First-principles data

Q: What does PBEsol+SOC give for triclinic ZnCrP₂O₇ (#1)?
A: The max. atomic spin moment ms is 3.633 μB and the maximum absolute local orbital moment is 0.024 μB.

Task: estimate the PBEsol+U result for monoclinic Cu₂CrInO₄ (#12) (remark: not the ground state).
Answer: max. atomic spin moment ms 2.959 μB

Task: estimate the HISS result for orthorhombic Hg₄MnSe₂Te₃ (#44) (remark: not the ground state).
Answer: max. atomic spin moment ms 4.695 μB

Task: estimate the optB88-vdW result for monoclinic BaSr₂NiO₄ (#15) (under 5 GPa pressure).
Answer: max. atomic spin moment ms 1.245 μB